According to MS-B86bl, SrCuSe2 (space group P4/mmm, no. 123) has an average volume per atom of 25.7 Å³ per atom.
According to PET-OMat-S (machine-learned potential), Mn2Ru2PdPt5Ni6 (space group Fmm2, no. 42) has a formation energy per atom of -0.09 eV per atom.